First-principles data

ScPoBr (space group Pmmn) | r2SCAN+rVV10 | mean electron mass 1.00 m_e
TaCu2KSe4 (space group Ama2) | r2SCAN+rVV10 | mean electron mass 1.60 m_e
OsCuKCl6 (space group C2) | r2SCAN+rVV10 | mean electron mass 12.00 m_e
Ga2InN3 (space group Cmc21) | r²SCAN | mean electron mass 0.14 m_e